Within r2SCAN+rVV10, a surface Zn atom (bonded to 3 O, and to O of the adsorbate; 1.6 Å below the adsorbate-free surface's top heavy atom) beside reacted HCOOH (split into CHO2 (on In and Zn) and H (on O)) on bare amorphous InGaZnO4 (coverage 0.86 per nm²) (remark: one small patch, and a learned potential made the glass; other products may be lower) is found to have a d_min(Zn–O) of 1.93 Å, a largest bond length d(Zn–O) of 2.04 Å and a surface–adsorbate Zn–O bond length of 2.01 Å.
The reaction GeH3(g) + H* → GeH4(g) (abstraction by a radical) at a surface Si atom on Si(001)-2×1 with H termination (periodic cell with a 2.36 nm² cross section) was studied in HSE06-D3(BJ)//r2SCAN+rVV10 with a CCSD(T) cluster correction (remark: r2SCAN+rVV10 missed its lab check on barriers; a barrierless path may exist), where its activation energy E_a measured from the adsorbed state equals 0.23 eV, its ΔE_TS (vs. separated reactants) equals -0.07 eV, its reverse activation barrier E_a,r with respect to the adsorbed products equals 0.38 eV and its overall barrier for reaction and desorption, taken as the largest uphill energy difference from any earlier to any later state equals 0.23 eV.
Within ωB97X-D3(BJ), gaseous RuH(PF3)⁺ (triplet, cation of: hydrido(trifluorophosphine)ruthenium) is found to have a Ru Hirshfeld charge of 0.69 e, a H Hirshfeld charge of 0.00 e, a sum of Hirshfeld atomic charges over the PF₃ ligand of 0.31 e, a Hirshfeld atomic spin population of ruthenium of 1.97, a Hirshfeld atomic spin population of hydrogen of 0.01 and a Hirshfeld spin population on the trifluorophosphine ligand of 0.02.
SiCl4* → SiCl3* + Cl* on Mo(321) was studied in harmonic transition-state theory on RPBE//rev-vdW-DF2 (remark: further bonds break past the saddle), where its log10 of the backward rate constant in site⁻¹ s⁻¹ at 300 °C and unit coverages equals -4.9 and its log10 γ at 300 °C, γ = reaction probability per gas-surface collision equals -5.8.
Within harmonic transition-state theory on r2SCAN+rVV10//rev-vdW-DF2, the formation of CH2CHCH2* and H* from CH3CHCH2* on the Co/Si-terminated CoSi(100) slab at an initial coverage of 15.4 Si* per nm² (simulation cell of 1.17 nm² in the surface plane) (remark: the same calculation in rev-vdW-DF2 missed its lab check on clean surfaces' barriers; the surface itself rearranges; the layer rearranges into a higher form than its reference, and a lower one may exist; the barrier may be too high, as the path starts above the reactants' lowest state; the slab's lower magnetic state isn't used) is found to have a log10 of the backward rate constant in site⁻¹ s⁻¹ at 300 °C and unit coverages of -2.5.
Within ωB97M-V//r2SCAN+rVV10, the reaction Sn(CH3)3* + F* + CH4(g) → Sn(CH3)4* + HF(g) at a top Sn atom (originally bonded to 5 O and 1 F) on rutile SnO2(110) fluorinated to a coverage of 9.3 F atoms/nm² (lateral cell area of 1.29 nm²) (remark: not checked against measurements; a state may be metastable; sensitive to the slab's thickness; the last uptake includes an O atom's return to its site) is found to have a ligand uptake energy (negative = exothermic) of 2.77 eV.
Within r2SCAN-D4//ωB97X-D3(BJ), gaseous BH3(OMe2) (name: (dimethyl ether)trihydridoboron) (remark: not checked against measurements; the ion is at best metastable) is found to have a vertical electron detachment energy of the weakly bound anionic fragment complex of 0.52 eV.
A B atom occupying an O lattice site in cubic STO in Pm-3m was studied in HSE06, where its highest stable charge state equals 5 e and its lowest stable charge state equals 0.00 e.
Within a mean-field microkinetic model on optB88-vdW//rev-vdW-DF2 (worse than guessing on published processes), thermal (plasma-free) ALD of Ru on Ru(0001), Ru(tmm)(CO)3 + CH3OH chemistry (doses: 10 Pa for 2 s then 100 Pa for 10 s, with 5 s purges, tmm: trimethylenemethane) (remark: this model missed its lab check; the model has no sink for the precursor's carbon, so any that stays limits growth; no growth of Ru, with solid C favoured; that may be false, as this functional puts deposition too far uphill) is found to have a net per-cycle Ru growth at 100 °C of 0.00 atoms/nm² and a net per-cycle Ru growth at 300 °C of 0.14 atoms/nm².
Within r2SCAN+rVV10, CoCp(CO)2 adsorbed on bare RuAl(110) (1.00 intact molecules per nm²) (remark: this method missed its lab check) is found to have an E_ad (negative values indicate attraction to the surface) of -3.91 eV.
pseudomorphic cobalt on TiN(111) with a complete oxygen monolayer in the next nitrogen sites was studied in RPBE (remark: the same calculation in r2SCAN+rVV10 missed its lab check on wetting; an idealized termination), where its energy per atom to add ML 1, referenced to strain-free bulk metal (negative if wetting) equals 1.99 eV, its formation energy per atom of monolayer 2 relative to the unstrained bulk metal equals -0.09 eV, its formation energy per atom of monolayer 3 relative to the unstrained bulk metal equals 0.48 eV, its difference in surface energy between the 1 ML-covered and clean substrate, film atoms referenced to the bulk metal equals 4.13 J m⁻² and its monolayer binding energy per adatom, relative to atoms in vacuum, for the first ML (> 0 if bound) equals 2.36 eV.
A Co atom occupying a Si lattice site in 4H-silicon carbide (h configuration on the Si sublattice, M(q = 0) = 3 μ_B, M(q = -1) = 4 μ_B, with the q = 0 state metastable) was studied in r2SCAN (remark: the spin is unsure; a lower electronic state was found; such values missed their lab check), where its E_rel (q = 0, from the q = -1 geometry) equals 0.27 eV, its Huang–Rhys factor for lattice relaxation after the charge-state change -1 → 0, evaluated in charge state 0 equals 4.0, its ħω_eff, charge state q = 0, along the 0/-1 configuration coordinate equals 55 meV, its E_rel (q = -1, from the q = 0 geometry) equals 0.30 eV, its Huang–Rhys factor for lattice relaxation after the charge-state change 0 → -1, evaluated in charge state -1 equals 4.3 and its ħω_eff, charge state q = -1, along the 0/-1 configuration coordinate equals 60 meV.
the perovskite polymorph of CaZrO3 (coherently strained (001) film, biaxial ε_∥ = +2%, P21/m symmetry) was studied in r2SCAN+rVV10 (remark: not checked against measurements), where its strain energy with respect to the stress-free structure equals 51.7 meV per formula unit and its average biaxial stress (+ tensile, − compressive) equals 6.3 GPa.
The reaction O-AlMeCl* + NH3 → O-AlCl(NH2)* + CH4 (co-reactant's ligand exchange; following O-H* + AlMe2Cl → O-AlMeCl* + CH4; the grafted Al is bonded to one O and one OH of the surface) on α-cristobalite SiO2(101) terminated by 4.9 non-geminal single silanol groups per nm² (1.63 nm² slab cell) was studied in r2SCAN+rVV10, where its d(Al-N) of the new bond, product equals 1.81 Å and its d(H-O) of the new bond, product equals 1.00 Å.
Within ωB97X-D3(BJ), gaseous B(SiH3)2 (name: bis(silyl)boron) is found to have a zero-point vibrational energy of 1.404 eV.
aqueous Si(OH)3-OSi(OSiH3)3 (before any attack on the bond shown by the dash) was studied in B3LYP-D4/C-PCM, where its Si-O bond distance (bond to the leaving group) equals 1.629 Å.
The initial uptake of MoOF4 after the inhibitor acetylacetone (enol) (100 Pa; a full layer wherever it stays) on bare TiN(100) versus amorphous SiO2 with 4.1 OH per nm² (precursor at 10 Pa) was studied in transition-state theory on r2SCAN+rVV10 (no better than guessing on published processes) (remark: this method missed its lab check on sticking probabilities; first steps on ideal surfaces, not a film's selectivity; one patch of a glass that a learned potential made; the slab has a lower form; this approach missed its lab check on selectivity; uptake on TiN(100) may be too low), where its base-10 logarithm of the TiN(100)-to-SiO2 uptake rate ratio at 250 °C equals 0.0.
Within ωB97X-D3(BJ), gaseous SiF(OMe)2⁺ (singlet, cation of: fluorodimethoxosilicon) is found to have a Si Hirshfeld charge of 0.93 e, a F Hirshfeld charge of -0.10 e and a Hirshfeld charge per OMe ligand of 0.09 e.
Within r2SCAN, a Te atom occupying an O lattice site in monoclinic hafnia (4-fold Hf-coordinated O site, mean distance 2.20 Å, total magnetic moment 1 μB for q = +5 and 0 μB for q = +4, metastable configuration for q = +4) (remark: it has rearranged away from the named sites; one charge is never the lowest (negative U); an unsure charge correction; such values missed their lab check) is found to have a spectral width of the emission at T = 0 K (e⁻ capture, initial q = +5) of 0.46 eV.
Within r2SCAN with HSE06 band edges, Na on Hf's site in HfZrO4 in Cmmm (with the pure elements as reservoirs) (remark: not checked against measurements) is found to have a formation energy with the Fermi level at midgap of 7.24 eV and a lowest-formation-energy charge state at midgap of -3 e.
Within r2SCAN+rVV10, a freestanding (011)-oriented ZrO2 thin film 3 cation layers thick, cut from the ferroelectric orthorhombic Pca2_1 phase (polar axis ∥ c, adsorbate-free, P+ and P− faces refer to the as-cut slab) (remark: not checked against measurements; the film left that phase as it relaxed, and what it became depends on the search) is found to have a cation interlayer distance d_1,2, counted from the positive polar face of 1.771 Å and a cation interlayer distance d_2,3, counted from the positive polar face of 1.583 Å.
a-In-Ga-Zn-O (In:Ga:Zn = 2:1:1) containing an H_i defect (sample-averaged) was studied in DD-PBE0 + transition-state theory with r2SCAN prefactors (remark: a learned potential made the glass; the activation energy is too high, to judge by measurements), where its log₁₀(D / cm² s⁻¹) at 100 °C for E_F = E_CBM, including trapping at q = -1 equals -18.8, its log₁₀(D / cm² s⁻¹) at 200 °C for E_F = E_CBM, including trapping at q = -1 equals -15.1, its log₁₀(D / cm² s⁻¹) at 300 °C for E_F = E_CBM, including trapping at q = -1 equals -12.7 and its log₁₀(D / cm² s⁻¹) at 400 °C for E_F = E_CBM, including trapping at q = -1 equals -11.0.
dissociative electron attachment to gas-phase GeF2Cl yielding GeFCl⁻ + F was studied in CCSD(T)//ωB97X-D3(BJ) (remark: not checked against measurements), where its thermochemical threshold at 0 K equals 1.95 eV.
Within r2SCAN, a Ga atom (bonded to 6 O; 2.55 Å from the defect) at an O vacancy holding two H (charge +2; as one H on metal and a hydroxyl; the missing O was bonded to 1 In and 2 Ga; nearest metals Ga at 1.6 Å, Ga at 2.0 Å, In at 2.6 Å, Ga at 3.2 Å and Ga at 3.3 Å) in amorphous In-Ga-Zn oxide (In:Ga:Zn = 1:4:1) (remark: such values missed their lab check; a learned potential made the glass) is found to have a C_Q(⁷¹Ga) of 22.8 MHz and an asymmetry parameter of the nuclear quadrupole interaction of 0.43.
one additional Cl atom incorporated in an amorphous Ta4N5 matrix (in one cell, at the highest saddle of the easiest endless path, with nearby atoms Ta 2.47, N 2.53, N 2.55, Ta 2.55, N 2.58, Ta 2.60, Ta 2.78, N 2.81, Ta 2.81, Ta 2.96 Å away, without zero-point energy) was studied in PBEsol on rescaled r2SCAN geometries (remark: not checked against measurements; a most stable site has a host atom moved to another place, and a lower one may have been missed; an unconverged hop may be higher; for H in metallic glasses such barriers are mostly above the measured ones; a learned potential made the glass), where its diffusion energy barrier equals 3.23 eV.
Within r2SCAN+rVV10//rev-vdW-DF2, Ni(iPr-dad)2 adsorbed on Si-terminated NiSi2(111) (iPr-dad: 1,4-diisopropyl-1,4-diazabutadiene) (remark: the same calculation in rev-vdW-DF2 missed its lab check) is found to have an adsorption energy, with more negative values meaning stronger binding of -1.39 eV and an E_form using solid Ni and CH4, NH3 and H2 gases as references of 16.49 eV.
CCHCHC adsorbed on N/Ti-terminated TiN(100) was studied in rev-vdW-DF2, where its d_min(C–N), adsorbate C to surface N equals 1.40 Å, its d_min(C–Ti), adsorbate C to surface Ti equals 2.15 Å, its largest C-C bond length inside the adsorbate equals 1.49 Å and its adsorbate C–H bond length equals 1.10 Å.
gaseous MoC4F6O4 in the saturated vapor over solid Mo2(O2CCF3)4 (crystal of discrete molecules packed in P-1, 1 f.u. in the primitive cell) was studied in PBE0-D4//rev-vdW-DF2 (remark: the same calculation in rev-vdW-DF2 missed its lab check on differences between like compounds; melting and decomposition are ignored; this method overstates metal-organics' vapor pressures, on average over tenfold; a very soft mode may overstate the entropy and pressure), where its molar fraction at a saturation vapour pressure of 1 Torr equals 2.2e-26.
A free-standing 0.46 nm diameter [100] nanowire of MoSi2 in I4/mmm (4 atoms per repeat, as Mo2Si2) was studied in r2SCAN (remark: this method missed its lab check on elements' work functions; magnetic here, unlike the bulk, perhaps spuriously), where its work function equals 4.30 eV.
Within scalar-relativistic r2SCAN, the vanadium–cesium neutral-atom pair in isolation (lowest-energy electronic solution found, vs. two non-interacting atoms) (remark: not checked against measurements; r2SCAN's free V atom has a configuration that isn't the lowest in CCSD(T)) is found to have a pair potential V(r) at r = 2.8 Å of -0.414 eV.
Within r2SCAN+rVV10, Y,Nb-codoped polar orthorhombic HfO2 (Pca2₁) with 6.25% Y and 6.25% Nb on the cation sites (fully relaxed, one Hf28Y2Nb2O64 SQS, uniform switching through the tetragonal P4_2/nmc structure) (remark: not checked against measurements) is found to have a transition-state energy for polarization switching, relative to the initial polar state of 66.7 meV per formula unit, a ΔE between final and initial polarization states, E_final − E_initial, with dopants kept on their original sites of -3.1 meV per formula unit and a spontaneous polarisation along c, taken as half the switched charge of 53.8 μC cm⁻².
Within r2SCAN, an In atom (with a share of the trapped electrons; neighbours O at 2.14, 2.18, 2.23 and 2.35 Å; nearest metal Ga at 2.70 Å; 3.79 Å from the defect) at an O vacancy holding one H (charge -1; as H on metal; the missing O was bonded to 1 In and 2 Ga; nearest metals Ga at 1.8 Å, In at 2.0 Å, Ga at 2.7 Å, Ga at 3.0 Å and Ga at 3.5 Å) in amorphous In-Ga mixed oxide with a molar In-to-Ga ratio of 3:1 (remark: not checked against measurements; a learned potential made the glass; it may ionize in a larger cell; metals trap two of the electrons, and in HSE06 such forms are almost never as stable as charge +1; without the cell's charged background, about 0.2 eV higher per unit of positive charge; with the core hole its sign may differ) is found to have an initial-state In 1s core-level shift (CLS) from the mean In binding energy in the defect-free film of 0.08 eV and an initial-state chemical shift of the In 1s XPS binding energy from the same atom's defect-free value of 0.00 eV.